{"compound": "ZrAgGa", "space_group": "C2/m", "method": "BEEF-vdW", "D(E) averaged from about 0.2 eV below to about 0.2 eV above E_F [states/eV per atom]": 0.641}
{"compound": "MgYAgCu", "space_group": "F-43m", "method": "LDA", "D(E) averaged from about 0.2 eV below to about 0.2 eV above E_F [states/eV per atom]": 0.760, "mean Fermi speed [10⁵ m/s]": 4.851}
{"compound": "ordered W0.5Mo0.5Co", "space_group": "Cmmm", "system": "on the lattice of TaMoCo2", "method": "PBEsol", "D(E) averaged from about 0.2 eV below to about 0.2 eV above E_F [states/eV per atom]": 0.755, "mean Fermi speed [10⁵ m/s]": 3.947, "largest on-site spin moment [Bohr magnetons]": 0.000, "intraband plasma frequency ω_p (isotropic average) [eV]": 6.147, "direction-averaged ρλ [10⁻¹⁶ Ω m²]": 7.716}
{"compound": "TaAuAl", "space_group": "P63/mmc", "method": "PBEsol", "D(E) averaged from about 0.2 eV below to about 0.2 eV above E_F [states/eV per atom]": 0.645, "Voigt–Reuss–Hill shear modulus [GPa]": 76.80, "Hill Young's modulus E_H [GPa]": 202.2, "elastic stiffness constant C11 [GPa]": 290.7, "elastic stiffness constant C12 [GPa]": 154.4, "elastic stiffness constant C13 [GPa]": 122.6}